Compound	Symmetry	Case	Functional	Result
CoFeNi3	Cmcm	-	SOGGA	density of states within about 0.2 eV of the Fermi level 0.931 states/eV per atom; spin polarisation near the Fermi level -69.01 %; largest spin moment on one atom 2.708 μB
Ge2Sc	Cmcm	ε_biax = -2.4% in the (001) plane	DFT (PBEsol)	density of states within about 0.2 eV of the Fermi level 0.365 states/eV per atom; energy relative to the unstrained cell 11.42 meV/atom; mean in-plane stress, positive in tension -4.450 GPa
Ir7Ni2	P-31m	-	v2-sregTM	density of states within about 0.2 eV of the Fermi level 1.240 states/eV per atom
Al2Ba3In4	C2/m	external pressure of 6 GPa	DFT (PBEsol)	density of states within about 0.2 eV of the Fermi level 0.491 states/eV per atom